Simulation summary

Compound & Space group & System & Theory & Remark & Minimum P-C bond distance at the defect site [angstrom] \\
\hline
4H-SiC & P63mc & P on Si's site next to a vacancy of Si, 4H polytype, charge -3, Cs symmetry & RPBE at r²SCAN's lattice & the defect has a further local mode, which wasn't calculated & 1.702 \\